Computed values

Within DFT-r2SCAN, hexagonal HfCrGe (P-62m) is found to have a mean E_vac for a set of vacancies of 2.04 eV.
monoclinic Ca2Rh2Sb (C2/c) was studied in DFT-r2SCAN, where its mean E_vac for a set of vacancies equals 1.71 eV.
MgNi3Si2 (P63/mmc) was studied in DFT-r2SCAN, where its mean E_vac for a set of vacancies equals 0.97 eV.
Within DFT-r2SCAN, tetragonal Ca3Mg (P4/mmm) is found to have a mean E_vac for a set of vacancies of 1.13 eV.
cubic TiTaTc2 (Fm-3m) was studied in DFT-r2SCAN, where its mean E_vac for a set of vacancies equals 3.12 eV.
hexagonal Y5Ge3 (P63/mcm) was studied in DFT-r2SCAN, where its mean E_vac for a set of vacancies equals 1.71 eV.
Pd was studied in DFT-r2SCAN, where its mean E_vac for a set of vacancies equals 1.24 eV.
rhombohedral V7Mo (R-3m) was studied in DFT-r2SCAN, where its mean E_vac for a set of vacancies equals 2.75 eV.